First-principles data

r2SCAN+rVV10 run on monoclinic Rb2TeS4 [C2/m] finished: bulk modulus K = 22 GPa
PBEsol run on tetragonal Ti4NbCo5 [P4/mmm] (remark: the magnetic order is undecided) finished: largest atomic magnetic moment = 0.82 μ_B, volume magnetization μ0M = 0.00 T, magnitude of the spin polarisation of the Fermi-level density of states = 0.00 %, min(E_non-FM) − EFM = -2 meV per magnetic atom